{"formula": "AlN", "case": "nearest-neighbor Ca(Al)–Si(Al) pair, charge +1, spin 1/2, about C1 symmetry, nucleus: N with 4 Al at 1.86 to 1.91 Å, 2.79 Å from the atom with the most spin", "xc": "HSE06", "nitrogen-14 hyperfine interaction tensor eigenvalue closest to zero [MHz]": 0.28, "¹⁴N principal hyperfine coupling constant (middle by magnitude) [MHz]": 0.29, "¹⁴N hyperfine A-tensor eigenvalue with the largest absolute value [MHz]": 10.8, "core spin-polarisation contribution to the ¹⁴N Fermi contact term [MHz]": -3.34}
{"formula": "reaction Ti(CH3)2Cp2* + H* → Ti(CH3)2(Cp)* + CpH* on Si-terminated C54-TiSi2(111) precovered with 13.2 H per nm²", "case": "surface cell area 1.82 nm²", "xc": "harmonic transition-state theory on RPBE//rev-vdW-DF2", "remark": "the surface itself rearranges; the layer rearranges into a lower form than its reference; the layer has a lower arrangement that the search missed; the search may have missed a lower arrangement of the layer; may include a further rebuilding of the surface; only an estimate, as no saddle converged; may be too fast, as any rise to the separated fragments isn't counted", "log10 of the forward rate constant in s⁻¹ at 200 °C, per site at unit coverages": -3.5, "log10 of the forward rate constant in s⁻¹ at 300 °C, per site at unit coverages": -0.5, "log10 of the forward rate constant in s⁻¹ at 400 °C, per site at unit coverages": 1.6}
{"formula": "surface-fluorinated wurtzite ZnO(10-10), θ(F) = 11.9 nm⁻²", "case": "ligand transfer F* + Sn(CH3)4 → CH3* + SnF(CH3)3, which hands CH3 to a top Zn atom (originally bonded to 4 F and 1 O), 1.34 nm² surface cell", "xc": "RPBE//r2SCAN+rVV10", "remark": "not checked against measurements; the surface is metastable, as it has a lower form", "most strongly bound state energy found, relative to the isolated reactants [eV]": 0.70, "reaction energy from the deepest bound state found to the separated products [eV]": -0.14}
{"formula": "Al2O3 on As-terminated In0.5Ga0.5As(001)", "case": "As atom (bonded to 1 Ga at 2.47 Å, 1 As at 2.50 Å and 1 In at 2.65 Å; 5.1 Å from the defect's centre; 0.9 Å into the In0.5Ga0.5As from the interface) at a regular As-As bond with added F (charge -1; 0.2 Å into the In0.5Ga0.5As from the interface) in a stack", "xc": "r2SCAN ΔSCF on HSE06 geometries", "remark": "atoms' shifts narrowly missed their lab check; one small model of the interface; the alloy is an ordered stand-in; the passivant doesn't stay bonded at the defect", "As 3d XPS peak shift towards higher binding energy from the mean peak position inside defect-free In0.5Ga0.5As [eV]": 0.14}